Simulation summary

At the RPBE//rev-vdW-DF2 level, PH3(ads) → PH2(ads) + H(ads) on NiAl(110) with mixed Al/Ni termination shows an activation energy (E_a) relative to the adsorbed reactant state of 0.39 eV and a TS energy vs. gas-phase reactant of -0.06 eV.

At the optB88-vdW//rev-vdW-DF2 level, the reaction Mo((CH3)3CN)2(HN(CH3)2)(NH)* → Mo((CH3)3CN)2(NH)* + HN(CH3)2* on Mo/N-terminated β-Mo2N(001) (remark: the same calculation in rev-vdW-DF2 missed its lab check) shows an activation energy (E_a) relative to the adsorbed reactant state of 0.28 eV.

At the r2SCAN+rVV10//rev-vdW-DF2 level, CHCHC* dissociation into CHC* and CH* on Ir(111) (remark: the same calculation in rev-vdW-DF2 missed its lab check) shows an activation energy (E_a) relative to the adsorbed reactant state of 1.32 eV.

At the r2SCAN+rVV10//rev-vdW-DF2 level, the surface reaction cyclo[CCCHCHCHCH](a) → CHCHCHCHCC(a) on the Mo(111) facet (remark: the same calculation in rev-vdW-DF2 missed its lab check) shows an activation energy (E_a) relative to the adsorbed reactant state of 0.61 eV.

At the optB88-vdW//rev-vdW-DF2 level, the reaction Ru(dmbd)(CO)3* → Ru(CO)3* + dmbd* on Ru(0001) precovered with 5.0 O per nm² (1.59 nm² cell, dmbd: 2,3-dimethylbutadiene) (remark: the same calculation in rev-vdW-DF2 missed its lab check on clean surfaces' barriers; the layer rearranges into a higher form than its reference, and a lower one may exist; a lower path may have been missed; only an estimate, as no saddle converged; further bonds break past the saddle) shows an activation energy (E_a) relative to the adsorbed reactant state of 2.11 eV and a TS energy vs. gas-phase reactant of -0.65 eV.

According to r2SCAN+rVV10//rev-vdW-DF2, the reaction N2* → 2 N* on Si-terminated CoSi2(111) precovered with 16.1 Si per nm² (1.12 nm² cell) (remark: the same calculation in rev-vdW-DF2 missed its lab check on clean surfaces' barriers; the surface itself rearranges) has an activation energy (E_a) relative to the adsorbed reactant state of 1.70 eV, a TS energy vs. gas-phase reactant of 1.61 eV and a change in apparent activation energy relative to the clean surface, both measured from the gas phase of -0.42 eV.

At the r2SCAN+rVV10//rev-vdW-DF2 level, AlClF2(ads) → AlClF(ads) + F(ads) on Al-terminated γ-TiAl(110) (remark: the same calculation in rev-vdW-DF2 missed its lab check; the slab's lower magnetic state isn't used) shows an activation energy (E_a) relative to the adsorbed reactant state of 0.82 eV and a TS energy vs. gas-phase reactant of -1.66 eV.

According to r2SCAN+rVV10//rev-vdW-DF2, CH2CCH(ads) → CHCCH(ads) + H(ads) on the W(110) surface (remark: the same calculation in rev-vdW-DF2 missed its lab check) has an activation energy (E_a) relative to the adsorbed reactant state of 0.85 eV.

At the r2SCAN+rVV10//rev-vdW-DF2 level, the carbon-depositing step CHC* → CH* + C* on mixed aluminum/scandium-terminated Al3Sc(111) (remark: the same calculation in rev-vdW-DF2 missed its lab check) shows an activation energy (E_a) relative to the adsorbed reactant state of 1.29 eV.

At the optB88-vdW//rev-vdW-DF2 level, the reaction Al(iPr-amd)I* → Al(iPr-amd)* + I* on Al-terminated θ-CuAl2(001) (iPr-amd: N,N'-diisopropylacetamidinate) (remark: the same calculation in rev-vdW-DF2 missed its lab check) shows an activation energy (E_a) relative to the adsorbed reactant state of 0.44 eV.

At the optB88-vdW//rev-vdW-DF2 level, the reaction CH3N(C)CH2C* → CH3N(C)CHC* + H* on Ni(111) (remark: the same calculation in rev-vdW-DF2 missed its lab check) shows an activation energy (E_a) relative to the adsorbed reactant state of 1.00 eV.

According to rev-vdW-DF2, the reaction Ti(CH3)2(Cp)* → Ti(CH3)(Cp)* + CH3* on N/Ti-terminated TiN(100) (remark: this method missed its lab check) has an activation energy (E_a) relative to the adsorbed reactant state of 1.17 eV.

At the optB88-vdW//rev-vdW-DF2 level, CH2CC(ads) → CHCC(ads) + H(ads) on CoAl(110) with mixed Al/Co termination (remark: the same calculation in rev-vdW-DF2 missed its lab check) shows an activation energy (E_a) relative to the adsorbed reactant state of 0.95 eV.

According to RPBE//rev-vdW-DF2, the reaction (Cp)* → cyclo[CCHCHCHCH]* + H* on Rh(111) precovered with 3.0 I per nm² (1.01 nm² cell) has an activation energy (E_a) relative to the adsorbed reactant state of 1.30 eV, a reverse E_a relative to isolated adsorbed products of 0.52 eV and a change in apparent activation energy relative to the clean surface, both measured from the gas phase of 0.39 eV.

At the r2SCAN+rVV10//rev-vdW-DF2 level, the reaction SiHI* → SiH* + I* on Si-terminated PtSi(011) (axes b < a < c) (remark: the same calculation in rev-vdW-DF2 missed its lab check) shows an activation energy (E_a) relative to the adsorbed reactant state of 0.09 eV.

At the optB88-vdW//rev-vdW-DF2 level, AlHI2* → AlI2* + H* on the Al-terminated Al3Ti(110) surface (remark: the same calculation in rev-vdW-DF2 missed its lab check) shows an activation energy (E_a) relative to the adsorbed reactant state of 0.41 eV and a TS energy vs. gas-phase reactant of -1.86 eV.

According to r2SCAN+rVV10//rev-vdW-DF2, SiH3N(CH3)2* dissociation to N(CH3)2* + SiH3* on Si-precovered NiSi(111) (Ni/Si termination, 2.6 Si adatoms nm⁻²) (1.16 nm² cell) (remark: the same calculation in rev-vdW-DF2 missed its lab check on clean surfaces' barriers) has an activation energy (E_a) relative to the adsorbed reactant state of 0.35 eV, a TS energy vs. gas-phase reactant of -0.66 eV and a change in apparent activation energy relative to the clean surface, both measured from the gas phase of 0.96 eV.

At the optB88-vdW//rev-vdW-DF2 level, the reaction HfCl* → Hf* + Cl* on Si-terminated HfSi(210) (axes b < c < a) (remark: the same calculation in rev-vdW-DF2 missed its lab check) shows an activation energy (E_a) relative to the adsorbed reactant state of 1.16 eV.

At the RPBE//rev-vdW-DF2 level, CH3C(CH)CH* → CH3C(C)CH* + H* on the Si-terminated Mo3Si(110) surface shows an activation energy (E_a) relative to the adsorbed reactant state of 0.90 eV.

According to rev-vdW-DF2, CH3N_ads → CH2N_ads + H_ads on silicon-terminated TiSi2(111) with the C54 structure (remark: this method missed its lab check) has an activation energy (E_a) relative to the adsorbed reactant state of 1.10 eV.

According to rev-vdW-DF2, BH2Cl(ads) → BHCl(ads) + H(ads) on the Co(0001) surface (remark: this method missed its lab check) has an activation energy (E_a) relative to the adsorbed reactant state of 0.28 eV and a TS energy vs. gas-phase reactant of -1.74 eV.

According to rev-vdW-DF2, SiHBr* → SiBr* + H* on the Si-terminated tetragonal WSi2(112) surface (remark: this method missed its lab check; the surface itself rearranges; the barrier may be too low, as DFT didn't follow the whole path) has an activation energy (E_a) relative to the adsorbed reactant state of 0.58 eV.

According to optB88-vdW//rev-vdW-DF2, *SiCl2N(C(CH3)(NCH3))(CH3) → *Me-amd + *SiCl2 on NiSi2(111) (Si-term.) (Me-amd: N,N'-dimethylacetamidinate) (remark: the same calculation in rev-vdW-DF2 missed its lab check) has an activation energy (E_a) relative to the adsorbed reactant state of 0.81 eV.

At the optB88-vdW//rev-vdW-DF2 level, the reaction SiHF2* → SiHF* + F* on Si-terminated hexagonal MoSi2(10-11) (remark: the same calculation in rev-vdW-DF2 missed its lab check; the surface itself rearranges; a pose with a barely broken bond is lower) shows an activation energy (E_a) relative to the adsorbed reactant state of 0.01 eV.